Simulation summary

Sr6ZnNb2O12 [C2/m] by r2SCAN → conduction-band density-of-states effective mass 2.7 mₑ, effective conduction band density of states (300 K) 1.1e+20 per cm³, energy difference between the first and second conduction bands 0.32 eV, m_h* 3.1 mₑ, DOS effective mass m*_DOS (holes) 3.0 mₑ, valence band effective density of states N_v at 300 K 1.3e+20 per cm³
monoclinic F6LaRb3 [C2/m] by r2SCAN → conduction-band density-of-states effective mass 0.56 mₑ, effective conduction band density of states (300 K) 1.1e+19 per cm³, energy difference between the first and second conduction bands 0.96 eV, m_h* 7.6 mₑ, DOS effective mass m*_DOS (holes) 14 mₑ, valence band effective density of states N_v at 300 K 1.4e+21 per cm³